First-principles data

Crystal	Space group	Method	Result
Ca1 In4 La1	Imm2	DFT-LDA	density of states within about 0.2 eV of the Fermi energy 0.574 states/eV per atom
Au3 Ca2 Si1	R-3m	DFT (r2SCAN)	crystal density 9.657 g cm⁻³; average nearest-neighbour interatomic distance 2.831 Å; unit-cell edge length a 5.710 Å; unit cell dimension c 12.77 Å; avg. NN distance at the Au site (12 neighbors) 3.013 Å